First-principles data

Within GGA-PBEsol, Pt4NiCu5 (space group P4/mmm) (under biaxial strain of +2% in the (001) plane) (remark: doubtful) is found to have an extinction coefficient k at 589 nm of 3.612.

Within r²SCAN, Ti2TaVN2 (space group P4mm) (remark: doubtful: two programs disagree under PBEsol) is found to have an extinction coefficient k at 589 nm of 3.122 and an extinction coefficient k at 193 nm of 2.300.

As4Se2S3 (space group C2/c) (ε = -3.6% along [100], all other strain components zero) was studied in r2SCAN+D3(BJ) (remark: doubtful), where its extinction coefficient k at 589 nm equals 0.928.

P4Se2S3 (space group C2/c) (keeping the As4Se2S3 lattice) was studied in rev-vdW-DF2 (remark: doubtful), where its extinction coefficient k at 589 nm equals 1.010.

Within B3LYP, CdHg3MgSe5 (space group Imm2) (at 1.5 GPa) (remark: doubtful) is found to have an extinction coefficient k at 589 nm of 0.500.

Within TM, Ag2HgSnS2Se2 (space group Cm) (remark: doubtful) is found to have an extinction coefficient k at 589 nm of 0.889.

Within GGA-PBEsol, Mo2N (space group I41/amd) (remark: doubtful: two programs disagree under PBEsol) is found to have an extinction coefficient k at 589 nm of 3.497 and an extinction coefficient k at 193 nm of 2.555.

Cr2B (space group I4/mcm) was studied in GGA-PBEsol (remark: doubtful: two programs disagree under PBEsol), where its extinction coefficient k at 589 nm equals 3.876.

Within HSE, Pb3CdSe4 (space group Amm2) (at 2 GPa) (remark: doubtful) is found to have an extinction coefficient k at 589 nm of 1.106.

Within PBE0, HfZrSnS3Se3 (space group Cm) (on the lattice of HfZrTiS3Se3) (remark: doubtful) is found to have an extinction coefficient k at 589 nm of 0.038.

Within r²SCAN, CuSnAgIn (space group Pmm2) is found to have an extinction coefficient k at 589 nm of 5.134, a n at 193 nm of 0.661 and an extinction coefficient k at 193 nm of 1.847.

Within r²SCAN, Cd4ZnS5 (space group I-4m2) (under biaxial strain of -0.8% in the (001) plane) (remark: doubtful) is found to have an extinction coefficient k at 589 nm of 0.250.

In2Al2SbAs3 (space group Cmmm) was studied in r²SCAN (remark: doubtful), where its extinction coefficient k at 589 nm equals 2.344.

In4Al2Sb3As3 (space group P-4m2) (under biaxial strain of +1.2% in the (001) plane) was studied in HSE (remark: doubtful), where its extinction coefficient k at 589 nm equals 0.763.

Within r²SCAN, BeMg2Te3 (space group Cmc21) (remark: doubtful: two programs disagree under PBEsol) is found to have an extinction coefficient k at 589 nm of 0.000.

niobium monoarsenide (space group Pnma) was studied in GGA-PBEsol (remark: doubtful: two programs disagree under PBEsol), where its extinction coefficient k at 589 nm equals 2.346.

In4AlP4Sb (space group Imm2) (under biaxial strain of -1.5% in the (001) plane) was studied in GGA-PBEsol (remark: doubtful), where its extinction coefficient k at 589 nm equals 0.534.

In6NSb5 (space group Pmmm) was studied in v2-sregTM (remark: doubtful), where its extinction coefficient k at 589 nm equals 5.145.

Within r²SCAN, Lu3ScSb4 (space group Pm-3m) (+3% uniaxial strain along [111], other dimensions held) (remark: doubtful) is found to have an extinction coefficient k at 589 nm of 1.803.

Within r²SCAN, Hf5VC6 (space group C2/m) (remark: doubtful: two programs disagree under PBEsol) is found to have an extinction coefficient k at 589 nm of 2.260 and an extinction coefficient k at 193 nm of 1.949.

YLuN2 (space group P-3m1) (at 12 GPa) was studied in HSE (remark: doubtful), where its extinction coefficient k at 589 nm equals 0.968.

Ag4C4N4Te3S (space group Pm) was studied in GW (G₀W₀@HSE06) (remark: doubtful), where its extinction coefficient k at 589 nm equals 0.000.

Within LDA, moly disulfide (space group P-6m2) (remark: doubtful) is found to have an extinction coefficient k at 589 nm of 0.641.

Ag2Bi2ZrO4Se2 (space group I4/mmm) (-0.75% biaxial strain in the (001) plane) was studied in r²SCAN (remark: doubtful), where its extinction coefficient k at 589 nm equals 0.887.

Within r²SCAN, Nb4O5 (space group P42/nmc) (remark: doubtful: two programs disagree under PBEsol) is found to have an extinction coefficient k at 589 nm of 1.232.

Within r²SCAN, CrMn3Ni2 (space group Amm2) (remark: doubtful: two programs disagree under PBEsol) is found to have an extinction coefficient k at 589 nm of 5.604 and an extinction coefficient k at 193 nm of 2.220.

PtRu8 (space group I4/mmm) was studied in r²SCAN (remark: doubtful: two programs disagree under PBEsol), where its extinction coefficient k at 589 nm equals 6.109 and its extinction coefficient k at 193 nm equals 2.393.

tantalum monophosphide (space group I41md) (under biaxial strain of -3% in the (100) plane) was studied in r²SCAN (remark: doubtful: two programs disagree under PBEsol), where its extinction coefficient k at 589 nm equals 2.426.

Within GGA-PBEsol, V2Sn (space group Cmcm) (keeping the V2Al lattice) (remark: doubtful: two programs disagree under PBEsol) is found to have an extinction coefficient k at 589 nm of 3.360.

HfAg5 (space group P4/mmm) was studied in GGA-PBEsol (remark: doubtful), where its extinction coefficient k at 589 nm equals 3.906.

Within r²SCAN, Rh8CuNi (space group P4/mmm) (at 16 GPa) (remark: doubtful: two programs disagree under PBEsol) is found to have an extinction coefficient k at 589 nm of 6.080.

Within r²SCAN, TaW2B4 (space group Immm) (remark: doubtful: two programs disagree under PBEsol) is found to have an extinction coefficient k at 589 nm of 4.594 and an extinction coefficient k at 193 nm of 2.280.